Simulation summary

1. parallel bilayer of BN in Ab Ab stacking, under a normal load of 2 GPa, stacking sequence read from the bottom, uppercase = anion: optB86b-vdW (remark: not checked against measurements; sensitive to the choice of valence shells) energy (enthalpy) relative to Ab Bc stacking 45.59 meV per unit cell, interlayer spacing d (between the facing atomic planes) 3.375 Å
2. V_O in TiN(111)/o-Hf$_{0.5}$Zr$_{0.5}$O$_2$/TiN(111) with 5.6 excess O/nm², interface 1, 4.1 Å between the site and the outermost electrode plane, in o-phase Hf$_{0.5}$Zr$_{0.5}$O$_2$, nearest neighbours 2 Hf and 2 Zr, 6.3·10¹³ cm⁻²: HSE06 hybrid DFT (remark: one site in one model; includes a false magnetism of the electrode; far spins add noise; not checked against measurements) formation energy at the Fermi energy of the electrode, using the O$_2$ molecule as the chemical potential reference 5.99 eV, E$_{scav}$(O), this site → interstitial in the electrode interior (negative = exothermic) 7.08 eV, energy cost of moving oxygen from this site into an existing nitrogen vacancy in the electrode (negative when favourable) 1.54 eV, energy to move O from this site to the nearer interface (negative if favorable) 1.60 eV
3. shorted metal-ferroelectric-metal structure of Pca2_1 Hf$_{0.5}$Zr$_{0.5}$O$_2$(001) with Ti-terminated TiN(111) as top and bottom electrodes, 8 cation planes thick, ordered alloy, rock-salt TiN strained to fit the film, abrupt single-domain model, polarization counted from cubic fluorite, with Ti in place of all the outermost cations at its top interface, polarized toward the top interface: RPBE on r2SCAN+rVV10 geometries (remark: not checked against measurements; sensitive to spin; the film became distorted at an interface) normal component of the electric field within the film (negative if directed against the polarisation) -1.3 MV/cm
4. clean W(110) vs. amorphous SiO$_2$ with 4.1 OH/nm², initial uptake of (cyclopentadienyl)tris(dimethylamido)hafnium after the inhibitor 1,2,4-triazole (100 Pa; a full layer wherever it stays), p$_{precursor}$ = 10 Pa: transition-state theory on optB88-vdW//r2SCAN+rVV10 (no better than guessing on published processes) (remark: r2SCAN+rVV10 missed its lab check on sticking probabilities; first steps on ideal surfaces, not a film's selectivity; one patch of a glass that a learned potential made; the limits are for a further step that takes 1 s or no time; the slab has a lower form; this approach missed its lab check on selectivity; uptake on W(110) is rough) lower bound on the orders of magnitude by which uptake is faster on W(110) than on SiO$_2$ at 150 °C -4.9, upper limit of the log10 uptake-rate ratio W(110)/SiO$_2$ at 150 °C 0.0
5. GeCl$_4$ adsorbed on the hydroxylated monoclinic HfO$_2$ ($\bar{1}$11) surface (2.3 terminal OH/nm² and 2.3 bridging OH/nm²), non-dissociative adsorption, θ = 0.76 nm⁻²: RPBE-D3//r2SCAN+rVV10 (remark: not checked against measurements; at best metastable, as a reacted form is lower in r2SCAN+rVV10) adsorption energy (negative if bound) -0.83 eV
6. missing oxygen atom in amorphous Ga-Zn oxide with an Ga-to-Zn atomic ratio of 2:1, S6 (168-atom structural model): r2SCAN meta-GGA (remark: a learned potential made the glass; not checked against measurements; the RPA puts such levels lower in energy; corrected for the glass's own relaxation) thermodynamic (+2/0) level measured downwards from the conduction band minimum, with the site optimized separately for each charge state 0.42 eV
7. beta-gallium oxide, Ga-site Cu, charge 0, spin 1, on the Ga site with 6 O at a mean 2.00 Å, about Cs symmetry, nucleus: Ga with 6 O at 1.94 to 2.08 Å, 3.07 Å from the atom with the most spin, mean of 2 alike: HSE06 hybrid DFT (remark: the isotropic part lacks core polarization) Fermi contact term for ⁶⁹Ga -13.9 MHz, axial hyperfine coupling constant b of ⁶⁹Ga (with A∥ = a + 2b) 0.28 MHz
8. single bromine solute atom on a substitutional site 4.4 Å below the (111) surface of iridium: r2SCAN+rVV10 on rescaled rev-vdW-DF2 geometries (remark: the same calculation in rev-vdW-DF2 missed its lab check on pure metals) substitution energy of Br for Ir (Br referenced to gas-phase HBr minus ½ H$_2$, Ir to solid Ir) 5.23 eV
9. aqueous cleavage of the Ti-N bond of Ti(OOH)(OH)2-NHTi(OH)3 (a cluster model of titanium nitride in peroxide) by F⁻, 3 additional explicit water molecules, 1 M etchant, pathway in which the metal first binds the incoming group: PBE0-D3(BJ)/SMD//B3LYP-D4 (remark: this method missed its lab check; includes the metal's uptake of water; the metal may hold too few waters; forms with a further bridge, which can be much lower, were left out) complexation free energy at 25 °C (reactant complex minus separated reactants) 16.6 kJ/mol, relative Gibbs energy of TS1 (Ti-F formation, 25 °C, separated reactants taken as zero) 36.5 kJ/mol, ΔG(INT) relative to isolated reactants (bond unbroken, new metal-bound group other than H₂O, T = 25 °C) -17.6 kJ/mol, relative free energy of TS2 at 25 °C (Ti-N cleavage, separated reactants taken as zero) 7.2 kJ/mol, ΔG of the product complex vs. separated reactants (25 °C) -54.4 kJ/mol
10. Ru vacancy on the Ru/Si-terminated (110) surface of CsCl-type RuSi, ideal bulk-truncated surface: RPBE (remark: not checked against measurements) effective formation energy (stoichiometric bulk reference, 300 °C) 0.27 eV
11. zinc-blende GaSb (F-43m), Zn on Ga's site: HSE06 + a hydrogenic model with r2SCAN's band mass (remark: an unsure finite-size correction; spin-orbit coupling matters here, and is left out; not checked against measurements) charge-state transition level (−/0) referenced to the VBM 0.02 eV, charge-state transition level (−/0) under the CBM 0.86 eV [experiment: GaSb (F-43m): defect level above the valence band = 0.037 eV (for Zn, acceptor); GaSb (zincblende, F-43m): defect level above the valence band = 0.02 eV (for Zn, acceptor)]
12. isolated neutral Br–In diatomic system, most stable electronic state found within the spin-unrestricted approach: scalar-relativistic MP2 (remark: unlike r2SCAN's) N↑ − N↓ at 0.6 Å separation 0.00
13. near-interface Si dangling bond backed by three Si, Al$_2$O$_3$ on Si(001), 0.9 Å into the Si from interface 1, the upper (001) face of Si against Al2O3, total charge 0, reaction: Si• + H2 → Si-H + H: HSE06 + transition-state theory with a kT/h prefactor (remark: one path at one site in one model; the bonds that change differ from those named; the released atom ends up bonded, not free; this method missed its lab check) common logarithm of the forward rate coefficient in s⁻¹, with zero-point correction, at 125 °C 2.4, common logarithm of the forward rate coefficient in s⁻¹, with zero-point correction, at 400 °C 6.9, log10 of the reverse-reaction rate per second with zero-point vibrational energy correction, 125 °C -3.5, log10 of the reverse-reaction rate per second with zero-point vibrational energy correction, 400 °C 3.4
14. bare a-InGaZnO$_4$ surface, surface O atom (bonded to Ga, Zn and In, and to Zr of the adsorbate; 1.7 Å below the adsorbate-free surface's top heavy atom) beside intact adsorbed Zr(NMe2)4, adsorption density 0.86 nm⁻²: r2SCAN ΔSCF on r2SCAN+rVV10 geometries (remark: its lab check passed, but had no case like this; one small patch, and a learned potential made the glass; partly dissociated, with a bond stretched by over 18%) oxygen 1s ionisation energy referred to the adsorbate-free surface's vacuum level after calibration against a single measured line 535.93 eV, oxygen 1s core-electron binding energy shift (ΔCEBE) from the same level in the substrate -0.10 eV, O 1s initial-state shift vs. the substrate line 0.05 eV, ΔBE_final(O 1s) vs. substrate peak -0.15 eV
15. the reaction SiI3CH2CHCH2* → SiI2CH2CHCH2* + I* on Ni-terminated δ-Ni2Si(100) (axes b < a < c): optB88-vdW//rev-vdW-DF2 (remark: not checked against measurements) ΔE$_r$ (each adsorbed species calculated separately) -2.09 eV
16. a free-standing (110) film of 6 cation layers cut from tetragonal (P42/nmc) ZrO2, indexed on a 3.6 × 3.6 × 5.2 Å cell, with 3 H2O taken up on each face per 26 Å² cell: r2SCAN+rVV10 (remark: not checked against measurements) average cation Bader charge in cation layer 1 from the surface (averaged over both surfaces) 2.72 e, average cation Bader charge in cation layer 2 from the surface (averaged over both surfaces) 2.68 e, average cation Bader charge in cation layer 3 from the surface (averaged over both surfaces) 2.69 e